Computed values

Q: What does PET-OMat-S (machine-learned potential) give for Ni6In2BiSb [Pmm2]?
A: The isotropic shear modulus μ (Hill approximation) is 43.50 GPa, the VRH Young's modulus is 116.1 GPa and the Voigt-Reuss-Hill Poisson ratio ν_VRH is 0.335.

Task: estimate the PET-OMat-S (machine-learned potential) result for LaAlRu [Imma].
Answer: isotropic shear modulus μ (Hill approximation) 35.08 GPa, VRH Young's modulus 93.38 GPa, Γ-point frequency of the computational cell's topmost phonon branch 266.0 cm-1, Voigt-Reuss-Hill Poisson ratio ν_VRH 0.331, polycrystalline P-wave velocity 4.355 km s⁻¹ and polycrystalline transverse sound velocity 2.190 km s⁻¹

Task: estimate the PET-MAD-S 1.6 (machine-learned potential) result for Ti2Ru2IrRhAl2 [I4mm].
Answer: isotropic shear modulus μ (Hill approximation) 109.1 GPa, VRH Young's modulus 274.6 GPa, Γ-point frequency of the computational cell's topmost phonon branch 408.9 cm-1, mixing enthalpy with respect to P4mm TiRuRhAl and P4mm TiRuIrAl -1.154 meV per atom, Voigt-Reuss-Hill Poisson ratio ν_VRH 0.259 and polycrystalline P-wave velocity 5.924 km s⁻¹

Task: estimate the MACE-MPA-0 (machine-learned potential) result for Sn6SiGeO16 [Pmmm, no. 47].
Answer: isotropic shear modulus μ (Hill approximation) 90.54 GPa, VRH Young's modulus 233.3 GPa, Γ-point frequency of the computational cell's topmost phonon branch 762.8 cm-1 and mixing enthalpy with respect to Immm Sn3GeO8 and Immm Sn3SiO8 2.138 meV per atom